Computed values

When L12 TaIr3 in Pm-3m is calculated with PBEsol+SOC, the electron phonon coupling lambda is 0.21, the three lowest branches share of lambda is 17 %, the superconducting temperature is 0.00 K, the superconducting temperature anisotropic is 0.00 K, the Sommerfeld coefficient with phonon enhancement is 3.9 mJ/(K² mol of formula units) and the states of both spins at Fermi level is 0.34 per eV per atom.
When TiOBr in Pmmn is calculated with r2SCAN+U+rVV10, the energy above hull is 0.0 meV/atom and the density is 4.22 g/cm³. In the lab, it shows a density of 4.22 g/cm³ (293 K, pycnometry).
When holes in the valence band of double perovskite Cs2NaYBr6 is calculated with r2SCAN+SOC, the highest power factor over relaxation time (300 K) is 18 ×10¹⁰ W/(m K² s), the highest power factor over relaxation time (600 K) is 32 ×10¹⁰ W/(m K² s) and the highest power factor over relaxation time (900 K) is 37 ×10¹⁰ W/(m K² s).
We ran r2SCAN meta-GGA on Ba2LaO3 in Immm and found that its energy of formation is -2.87 eV per atom.
When electrons in Ga(SO4)F in C2/c is calculated with HSE06+SOC, the Seebeck coefficient at 900 K (doping 1e+18 per cm³) is -550 μV/K, the Seebeck coefficient at 900 K (doping 1e+19 per cm³) is -353 μV/K and the Seebeck coefficient at 900 K (doping 1e+20 per cm³) is -168 μV/K.
We ran r2SCAN+U on FeAlO(PO4) in P2_1/c and found that its rms displacement along one axis at 0 K (Fe) is 0.044 Å, its rms displacement along one axis at 0 K (Al) is 0.044 Å, its rms displacement along one axis at 0 K (P) is 0.040 Å and its rms displacement along one axis at 0 K (O) is 0.058 Å.
We ran HSE06+SOC on n-type conduction in SrCa2Te3 in Immm and found that its Seebeck coefficient at 600 K (doping 1e+18 per cm³) is -567 μV/K, its Seebeck coefficient at 600 K (doping 1e+19 per cm³) is -370 μV/K, its Seebeck coefficient at 600 K (doping 1e+20 per cm³) is -182 μV/K and its Seebeck coefficient at 600 K (doping 1e+21 per cm³) is -55 μV/K.
When PdSnS in Pca2_1 (at 300 K) is calculated with r2SCAN meta-GGA, the frequency below which heat is carried in 100 nm grains (50%) is 63 cm-1 and the frequency below which heat is carried in 100 nm grains (90%) is 111 cm-1.
When AgMoO3F in P21/m is calculated with r2SCAN meta-GGA, the static permittivity is 15.6.
When ordered Ga0.5Al0.5P in R3m is calculated with r2SCAN meta-GGA, the specific heat at 300 K is 0.534 J/(g K).
We ran r2SCAN meta-GGA on CaIn2ZrO6 in R3 and found that its static permittivity is 13.8.
We ran HSE06+SOC on holes in the valence band of Ba2CaTeO6 in Fm-3m and found that its Seebeck coefficient at 900 K (doping 1e+18 per cm³) is 854 μV/K, its Seebeck coefficient at 900 K (doping 1e+19 per cm³) is 656 μV/K, its Seebeck coefficient at 900 K (doping 1e+20 per cm³) is 457 μV/K and its Seebeck coefficient at 900 K (doping 1e+21 per cm³) is 259 μV/K.
We ran r2SCAN meta-GGA on Sb6O7(SO4)2 in Ccc2 and found that its static permittivity is 23.8.
When holes in NaH2AsO4·H2O in P21/m is calculated with r2SCAN+SOC (remark: The holes are so heavy that they may hop rather than move in bands, which the calculation assumes), the highest power factor over relaxation time (300 K) is 11 ×10¹⁰ W/(m K² s), the highest power factor over relaxation time (600 K) is 12 ×10¹⁰ W/(m K² s) and the highest power factor over relaxation time (900 K) is 12 ×10¹⁰ W/(m K² s).
When Ba5B4O10F2 in C2/c is calculated with r2SCAN meta-GGA, the highest polar longitudinal frequency is 1430 cm-1.
We ran r2SCAN+SOC on electrons in Bi2Sn4Se7 in C2/m (remark: The undoped crystal's own electrons and holes change the coefficient by 10 μV/K or more up to 10²⁰ per cm³ at 300 K, up to 10²⁰ at 600 K and up to 10²¹ at 900 K, and the second set's often at heavier doping and lower temperature too. Those values hang on the overlap, and on giving electrons and holes the same relaxation time. r2SCAN can close a real gap. HSE06 gives these bands no gap) and found that its highest power factor over relaxation time (300 K) is 18 ×10¹⁰ W/(m K² s), its highest power factor over relaxation time (600 K) is 21 ×10¹⁰ W/(m K² s) and its highest power factor over relaxation time (900 K) is 22 ×10¹⁰ W/(m K² s).